{"formula": "CuI", "sg": "P-3m1", "case": "sheet, 1 layer", "xc": "r²SCAN+D3(BJ)", "computed VBM–CBM gap [eV]": 2.62, "measured": "bulk CuI (γ, zincblende, F-43m): band gap = 3.12 eV (direct)"}
{"formula": "CaMg5Ag2", "sg": "Immm", "case": "(010) surface, 8.7 Å film", "xc": "HSE06", "computed VBM–CBM gap [eV]": 0.00}
{"formula": "tantalum niobium carbide Ta3Nb2C5", "sg": "Immm", "case": "(010) surface, 8.9 Å thick film", "xc": "HSE06", "computed VBM–CBM gap [eV]": 0.00}
{"formula": "intermetallic V5Co8 (10-11)", "sg": "R-3m", "case": "11.8 Å thick film", "xc": "PBEsol", "remark": "doubtful", "computed VBM–CBM gap [eV]": 0.00}
{"formula": "intermetallic KBaBi", "case": "thin (11-20)-oriented layer, ≈12 Å thick, K → Au substitution at the outermost K sites", "xc": "EV93", "computed VBM–CBM gap [eV]": 0.00}
{"formula": "CuO (cupric oxide)", "sg": "I4/m", "case": "(100) surface, 10.3 Å thick film", "xc": "r2SCAN", "computed VBM–CBM gap [eV]": 0.00}
{"formula": "intermetallic Nb3V3Pt2", "sg": "R32", "xc": "vdW-DF", "computed VBM–CBM gap [eV]": 0.00}
{"formula": "strontium calcium sulfide SrCa4S5", "sg": "C2/m", "case": "(100) surface, 11.6 Å thick film", "xc": "HSE06", "computed VBM–CBM gap [eV]": 2.24}
{"formula": "monoclinic molybdenum ditelluride", "xc": "PBEsol+DMFT", "computed VBM–CBM gap [eV]": 0.00, "measured": "MoTe2 (1T', P21/m): optical gap = 0.06 eV (monolayer, mechanically exfoliated, approximate, FTIR absorption)"}
{"formula": "Ge4S6TeSe", "case": "sheet", "xc": "HSE12", "computed VBM–CBM gap [eV]": 0.00}
{"formula": "AuAsTe", "sg": "Pnma", "case": "(110) surface, 8.5 Å film", "xc": "HSE06", "computed VBM–CBM gap [eV]": 0.00}
{"formula": "intermetallic PtPdZn4 (100)", "sg": "C2/m", "case": "16.2 Å thick film", "xc": "HSE06", "computed VBM–CBM gap [eV]": 0.00}